DFT results

Al7P2As3Sb2 (Cm) was studied in PET-OMat-S (machine-learned potential) (remark: without LO-TO splitting), where its top zone-centre optical mode equals 415 cm-1. the Ti-Bi compound Ti7Bi (I4/mmm) ((110) biaxial strain, ε = +1.5%) was studied in DFT-r2SCAN, where its atomic volume equals 18.6 Å³/atom. MoTiS2Te2 (P-6m2) was studied in rSCAN, where its N(E) within ~0.2 eV of EF equals 0.508 states/eV per atom. Within rev-vdW-DF2, Hf4SnS9Se (P3m1) (external pressure of 6 GPa) is found to have an atomic volume of 20.0 Å³/atom. UV2 (P6/mmm) was studied in MACE-MPA-0 (machine-learned potential) (remark: doubtful: it relaxed to a cell whose proportions differ from the given one's by over 8%), where its ΔHf equals 0.45 eV/atom. chromium iron nitride (CrFe3N4) (Pc) was studied in MACE-MPA-0 (machine-learned potential), where its arithmetic mean of the Voigt and Reuss shear moduli equals 28.28 GPa, its modulus of elasticity (Hill average) equals 77.22 GPa, its Poisson's ratio from the Hill-averaged bulk and shear moduli equals 0.365, its aggregate compressional wave velocity VP equals 4.700 km s⁻¹, its polycrystalline shear wave velocity equals 2.166 km s⁻¹ and its elastic-constant Debye temperature TD equals 343.2 K. Within DFT-r2SCAN, barium gallium germanide (Ba3Ga2Ge2) (Immm) ((001) biaxial strain, ε = +2.4%) is found to have an atomic volume of 32.2 Å³/atom. Within r²SCAN+SOC, the Ca-Ir-Ga-Sn compound CaIrGaSn (Cmc21) (external pressure of 1 GPa) is found to have a N(E) within ~0.2 eV of EF of 0.441 states/eV per atom. Fe2CoPd (Cmmm) (+1% biaxial strain in the (001) plane) was studied in DFT-r2SCAN, where its total magnetic moment per atom equals 1.99 μB per atom. Mg2Ti2Ir2InAl (P-4m2) ((001) biaxial strain, ε = +0.5%) was studied in WC, where its calculated minimum vertical band gap equals 0.989 eV. Within DFT-r2SCAN, InAlPSb (P21/m) ((001) biaxial strain, ε = +2%) is found to have a lattice constant a of 3.886 Å, a unit cell dimension b of 5.070 Å, a length of lattice vector c of 9.642 Å, a density of 5.194 g/cm3, an avg. NN distance rNN of 2.572 Å and a d_min(Al–first shell) of 2.392 Å. Within mBEEF, the Ca-Ni-Al compound Ca4Ni4Al (C2/m) ((010) biaxial strain, ε = +1.5%) (remark: doubtful) is found to have a N(E) within ~0.2 eV of EF of 0.506 states/eV per atom.